The (110) surface of AuPt5 (P4/mmm) (film thickness 5.9 Å) was studied in DFT (r2SCAN), where its surface energy γ equals 1.9 J/m².